Computed values

MACE-MPA-0 (machine-learned potential) run on ScGaSi2O7 (C2) finished: shear modulus (Hill average) = 67.87 GPa, Young's modulus (Hill average) = 177.3 GPa, Poisson's ratio (Hill average) = 0.306, longitudinal speed of sound in a polycrystal = 7.984 km/s, transverse speed of sound in a polycrystal = 4.221 km/s, elastic Debye temperature = 627.7 K
GGA-PBEsol run on ordered GeTe0.25Se0.75 (R3m), uniaxial [0001] strain of +2.4% (remark: doubtful: the gap is so narrow that the bands may be crossed or inverted) finished: calculated band gap = 0.1 eV
GGA-PBEsol run on HfSn3S8 (I-42m) finished: volume = 21 Å³/atom
GGA-PBE run on LiCuZr4Sb6 (I-42m), uniaxial [110] strain of -3% finished: density of states within about 0.4 eV of the Fermi level = 0.560 states/eV per atom
GGA-PBE run on β-tungsten disilicide, biaxially strained by -1.2% in the (0001) plane finished: lattice constant a = 4.557 Å, lattice constant c = 6.703 Å, density = 9.920 g/cm³, mean distance to the nearest neighbour = 2.587 Å, shortest distance from W to its first shell of neighbours = 2.599 Å, longest distance from W to its first shell of neighbours = 2.654 Å; vs lab value: unstrained WSi2 (CrSi2 type (C40), P6222): density = 10.12 g/cm³ (X-ray density); unstrained WSi2 (CrSi2 type, hexagonal, P6222): a = 4.614, c = 6.414 Å (300 K)
GGA-PBEsol run on TaRuRhCo (Pmmm), uniaxial [010] strain of +3% finished: calculated band gap = 0.0 eV
MACE-MPA-0 (machine-learned potential) run on MnFe3 (Pm-3m), biaxially strained by +0.5% in the (001) plane finished: energy relative to the unstrained cell = 0.325 meV/atom, mean in-plane stress, positive in tension = 0.936 GPa
GGA-PBE run on Sr2Ni4Cu2P5 (I4/mmm) finished: largest spin moment on one atom = 0.000 μB
rev-vdW-DF2 run on RuAsSb (Pmn21) finished: formation energy = -0.2 eV/atom
r²SCAN run on rhombohedral LAO finished: energy relative to the I4/mcm structure = -0.10 meV/atom
PBE+D3(BJ) run on InNbS4 (P-6m2) finished: formation energy = -0.6 eV/atom
GGA-PBE run on HfTi2VO8 (Pmmm) (remark: doubtful) finished: density of states within about 0.4 eV of the Fermi level = 0.246 states/eV per atom, spin polarisation near the Fermi level = 91.60 %
GGA-PBEsol run on Ge2Si (C2/m), biaxially strained by +1% in the (001) plane, cell otherwise fixed finished: energy relative to the unstrained cell = 2.488 meV/atom, mean in-plane stress, positive in tension = 1.809 GPa
MACE-MPA-0 (machine-learned potential) run on GeSi4C4Sn (Imm2), +1% biaxial strain in the (001) plane finished: energy relative to the unstrained cell = 1.731 meV/atom, mean in-plane stress, positive in tension = 2.088 GPa
EAM (force field) run on WMo (Pmmm), -1.5% biaxial strain in the (100) plane finished: energy relative to the unstrained cell = 11.98 meV/atom, mean in-plane stress, positive in tension = -8.085 GPa
GFN1-xTB (tight binding) run on AlB3N2P2 (R3m) finished: shear modulus (Hill average) = 95.53 GPa, Young's modulus (Hill average) = 242.1 GPa, elastic constant C11 = 292.6 GPa, elastic constant C12 = 133.5 GPa, elastic constant C13 = 84.17 GPa, elastic constant C33 = 371.1 GPa
GGA-PBEsol run on ordered HfTa0.5Nb0.5C2 (Imma), Imma chemical order, 62% hetero-pairs finished: density of states within about 0.4 eV of the Fermi level = 0.287 states/eV per atom
HSE06@PBE run on ordered Sn0.5Si0.5O2 (Cmmm), 3 GPa finished: calculated band gap = 4.2 eV
GGA-PBEsol run on SnZrTiS6, 2D sheet finished: calculated band gap = 0.5 eV
GGA-PBEsol run on SrPbTi2O6 (Fm-3m), +2% biaxial strain in the (001) plane finished: energy relative to the unstrained cell = 9.845 meV/atom, mean in-plane stress, positive in tension = 6.669 GPa
SevenNet-l3i5 (machine-learned potential) run on TiNiSi4 (F222) (remark: doubtful: it relaxed to a cell whose proportions differ from the given one's by over 8%; without LO-TO splitting) finished: highest zone-center phonon frequency = 459 cm-1
SevenNet-0 (machine-learned potential) run on ordered Mg0.5Zn0.5SnO3 (R3) finished: shear modulus (Hill average) = 51.06 GPa, Young's modulus (Hill average) = 136.9 GPa, elastic constant C11 = 254.8 GPa, elastic constant C12 = 124.9 GPa, elastic constant C13 = 89.01 GPa, elastic constant C33 = 194.2 GPa
r²SCAN run on Cu2CN2 (I4/mmm), biaxially strained by -2.25% in the (100) plane finished: lowest optical phonon at the zone centre (negative if imaginary) = 41.39 cm⁻¹
r2SCAN+rVV10 run on hexagonal GST-147, biaxially strained by +2.4% in the (0001) plane finished: energy relative to the unstrained cell = 8.521 meV/atom, mean in-plane stress, positive in tension = 1.749 GPa
GGA-PBE run on RbRu2Ge2 (Fddd) finished: lattice constant a = 6.778 Å, lattice constant b = 10.63 Å, lattice constant c = 12.37 Å, density = 6.454 g/cm³, mean distance to the nearest neighbour = 2.615 Å, shortest distance from Ru to its first shell of neighbours = 2.416 Å
PBEsol+D3(BJ) run on La4O3S3 (P2/m), 3 GPa finished: mean electron effective mass = 0.80 m_e
optB86b-vdW run on W2Co3Ni3 (Pmmm) finished: density of states at the Fermi level = 1.141 states/eV per atom
GGA-PBE run on CaTi4O8 (R-3m) (remark: doubtful: it includes the strain energy of another functional's geometry) finished: formation energy = -2.9 eV/atom
PET-OMat-S (machine-learned potential) run on SnSi4Ge5 (Cm), -0.75% uniaxial strain along [010] finished: volume = 23 Å³/atom
GGA-PBE run on YSc2InN4 (I4/mmm), uniaxial [110] strain of -2.4% finished: mean transverse strain = 0.548 %
optB88-vdW run on ordered GeS0.5Se0.25Te0.25 (Pm) finished: formation energy = -0.3 eV/atom
GGA-PBE run on TaW7 (P2/m) (remark: doubtful: it includes the strain energy of another functional's geometry) finished: formation energy = 0.0 eV/atom